{"formula": "uncovered (110) face of molybdenum", "case": "surface Mo atom (bonded to H and 10 Mo; level with the adsorbate-free surface's top heavy atom; one of 2 alike) beside reacted SiH3Cl (split into SiH2 (on Mo), H (on Mo) and Cl (on Mo)), at a coverage of 0.89/nm²", "xc": "r²SCAN ΔSCF on r²SCAN+rVV10 geometries", "remark": "its lab check passed, but had no case like this; other products may be lower", "core-level Mo 3d5/2 binding energy (from the Fermi level, calibrated to one measured line) [eV]": 227.75, "core-level Mo 3d5/2 binding-energy shift (relative to the substrate's own line) [eV]": -0.15, "initial-state part of the Mo 3d5/2 shift (relative to the substrate's own line) [eV]": -0.06, "final-state (screening) part of the Mo 3d5/2 shift (relative to the substrate's own line) [eV]": -0.09}